Computed values

- bare Ru(0001) surface, surface Ru atom (bonded to 9 Ru, and to 2 C and Hf of the adsorbate; 0.1 Å above the adsorbate-free surface's top heavy atom) beside intact adsorbed HfCp2Me2, adsorbed at a surface density of 0.99 × 10¹⁴ per cm²: r²SCAN+rVV10 (remark: partly dissociated, with a bond stretched by over 18%) minimum Ru–Ru bond length 2.62 Å, upper end of the Ru–Ru bond-length range 2.77 Å, shortest Ru–C bond length to the adsorbate 2.33 Å, maximum bond length r_max(Ru–C_ads) 2.45 Å, d(Ru–Hf_ads) 3.35 Å